Task: estimate the r2SCAN result for an In atom (bonded to 5 O; 3.55 Å from the defect) at an O vacancy holding one H (charge +1; as H on metal; the missing O was bonded to 2 In and 1 Ga; nearest metals In at 1.9 Å, Ga at 2.0 Å, In at 2.5 Å, In at 3.4 Å and In at 3.4 Å) in non-crystalline In-Ga oxide of metal composition In:Ga = 2:1 (remark: not checked against measurements; a learned potential made the glass; without the cell's charged background, about 0.2 eV higher per unit of positive charge; with the core hole its sign may differ).
Answer: initial-state In 1s core-level shift (CLS) from the mean In binding energy in the defect-free film 0.38 eV and In 1s BE shift (initial state only, same atom, defective minus pristine) 0.04 eV

Q: What does r2SCAN give for an In atom (bonded to 7 O; 3.93 Å from the defect) at interstitial H (charge -1; as H on metal; nearest metals In at 1.9 Å, In at 1.9 Å, In at 3.1 Å, In at 3.3 Å and Zn at 3.4 Å) in non-crystalline In-Zn oxide of metal composition In:Zn = 5:1 (remark: not checked against measurements; a learned potential made the glass; usually not the lowest form at this charge; without the cell's charged background, about 0.2 eV higher per unit of positive charge; with the core hole its sign may differ)?
A: The initial-state In 1s core-level shift (CLS) from the mean In binding energy in the defect-free film is 0.19 eV and the In 1s BE shift (initial state only, same atom, defective minus pristine) is -0.05 eV.

Q: What does r2SCAN give for an In atom (neighbours O at 2.09, 2.12, 2.21, 2.33 and 2.45 Å; H at 1.85 Å; nearest metal Zn at 3.10 Å; 1.85 Å from the defect) at interstitial H (charge -1; as H on metal; nearest metals In at 1.9 Å, In at 1.9 Å, Zn at 2.3 Å, In at 2.7 Å and Ga at 3.3 Å) in amorphous oxide with a metal composition of In:Ga:Zn = 3:2:1 (remark: not checked against measurements; a learned potential made the glass; usually not the lowest form at this charge; without the cell's charged background, about 0.2 eV higher per unit of positive charge; with the core hole its sign may differ)?
A: The initial-state In 1s core-level shift (CLS) from the mean In binding energy in the defect-free film is 0.49 eV and the In 1s BE shift (initial state only, same atom, defective minus pristine) is 0.37 eV.

Q: What does r2SCAN give for an In atom (bonded to 4 O; to 5 O without the defect; 2.49 Å from the defect) at an O vacancy holding one H (charge +1; as H on metal; the missing O was bonded to 3 In and 1 Ga; nearest metals Ga at 1.8 Å, In at 2.2 Å, In at 2.5 Å, In at 2.8 Å and In at 3.6 Å) in amorphous oxide with a metal composition of In:Ga:Zn = 10:1:1 (remark: not checked against measurements; a learned potential made the glass; the structure isn't a minimum in HSE06; without the cell's charged background, about 0.2 eV higher per unit of positive charge; with the core hole its sign may differ)?
A: The initial-state In 1s core-level shift (CLS) from the mean In binding energy in the defect-free film is 0.42 eV and the In 1s BE shift (initial state only, same atom, defective minus pristine) is 0.20 eV.

Q: What does r2SCAN give for an In atom (bonded to 5 O; 3.14 Å from the defect) at interstitial H (charge -1; as H on metal; nearest metals Zn at 1.7 Å, Zn at 1.8 Å, Zn at 2.9 Å, Zn at 2.9 Å and In at 3.1 Å) in amorphous oxide with a metal composition of In:Ga:Zn = 5:1:6 (remark: not checked against measurements; a learned potential made the glass; usually not the lowest form at this charge; without the cell's charged background, about 0.2 eV higher per unit of positive charge; with the core hole its sign may differ)?
A: The initial-state In 1s core-level shift (CLS) from the mean In binding energy in the defect-free film is -0.14 eV and the In 1s BE shift (initial state only, same atom, defective minus pristine) is 0.00 eV.